Calculated properties

formula & space group & method & electronic density of states at the Fermi level N(EF) [per eV per atom] \\
\hline
hexagonal barium disilicide (BaSi2) & #191 & r²SCAN & 0.62 \\
SrMgAu2Al & I-4m2 & r²SCAN & 0.52 \\